wurtzite AlN [P63mc], Ni on Al's site, charge -2, 1 unpaired electron | PBEsol (partly with r²SCAN force constants) + T-matrix (remark: not checked against measurements; the defect's scattering is probably a little low; a charged defect's resonance can depend on the cell's size; leaves out scattering by the defect's spin or reorientation; sensitive to a small gap between the defect's levels) | lowest resonant phonon-scattering frequency (sharp or broad, from the scattering phase shifts): 2.8 THz
surface-hydroxylated m-HfO2(-111) (2.3 OH_t and 2.3 OH_br per nm²), surface O atom (bonded to 3 Hf, and to Ge of the adsorbate; 1.4 Å below the adsorbate-free surface's top heavy atom) beside reacted GeCl4 (split into Cl3Ge (on Hf and O) and Cl (on Hf)), adsorbate coverage of 0.76 per nm² | PBEsol ΔSCF on r²SCAN+rVV10 geometries (remark: its lab check passed, but had no case like this; other products may be lower) | core-level O 1s binding energy (from the vacuum level of the adsorbate-free surface, calibrated to one measured line): 535.82 eV | core-level O 1s binding-energy shift (relative to the substrate's own line): 0.47 eV
HfN [Fm-3m], Sc on Hf's site, rich limits set by the pure elements or spontaneous vacancies, ignoring other compounds | optB86b-vdW on r²SCAN geometries (remark: not checked against measurements) | solution energy (Hf-rich, Sc from bulk Sc): -1.26 eV | solution energy (N-rich, Sc from bulk Sc): -2.92 eV
GaN(0001) with OH on three in four of the top Ga atoms and H2O on the rest, recoil ejection of Ga(OH) from the surface, surface-normal impulse toward the vacuum on all of Ga(OH), linked to the slab by 3 Ga–N bonds, its Ga located 2.34 Å below the uppermost atom, 1.05 nm² cell at 0 K | r²SCAN molecular dynamics (remark: not checked against measurements; may be off, as the trajectory didn't conserve energy well; the threshold for a recoil of one of its atoms alone could be quite different) | threshold recoil energy: 10.7 eV | ratio of the threshold recoil energy to the frozen-atom removal energy: 1.48